Computed values

Crystal & Symmetry & Functional & Result \\
\hline
NaF(100)/WS2(0001) interface, lattice match 2 & - & r2SCAN+rVV10 with HSE06 band edges & VBO (NaF relative to WS2) -3.29 eV; CBO (NaF relative to WS2) 4.04 eV \\
Ar(100)/B6O(01-12) interface & - & r2SCAN+rVV10 with HSE06 band edges & VBO (Ar relative to B6O) -4.64 eV; CBO (Ar relative to B6O) 2.97 eV \\
Be2PtTi2 & P4/mbm & DFT (r2SCAN) & enthalpy of formation -0.64 eV atom⁻¹ \\
MgS(100)/AlInP2(100) [zincblende (110)] interface, lattice match 2 & - & r2SCAN+rVV10 with HSE06 band edges & VBO (MgS relative to AlInP2) -1.58 eV; CBO (MgS relative to AlInP2) 0.0709 eV \\
Pm-3m KMgF3(100) on I4/mmm Rb2CaH4(001) & - & r2SCAN+rVV10 with HSE06 band edges & VBO (KMgF3 relative to Rb2CaH4) -3.89 eV; CBO (KMgF3 relative to Rb2CaH4) 1.48 eV \\
Ti3WB4 & Pmmm & DFT (r2SCAN) & density 7.40 g/cm3; cohesive energy per atom 6.69 eV atom⁻¹; D(EF) 0.432 per eV per atom \\
C2LaNi & Amm2 & DFT (r2SCAN) & atomic volume 13.9 Å³ per atom \\
In0.875Ga0.125As0.4375P0.5625/In0.3125Al0.6875As0.75P0.25 interface, (001) orientation, at the in-plane lattice constant of In0.3125Al0.6875As0.75P0.25 & - & HSE06+SOC & CBO (In0.3125Al0.6875As0.75P0.25 relative to In0.875Ga0.125As0.4375P0.5625) 0.656 eV; VBO (In0.875Ga0.125As0.4375P0.5625 relative to In0.3125Al0.6875As0.75P0.25) 0.308 eV; computed bandgap of In0.875Ga0.125As0.4375P0.5625 0.965 eV; computed bandgap of In0.3125Al0.6875As0.75P0.25 1.93 eV \\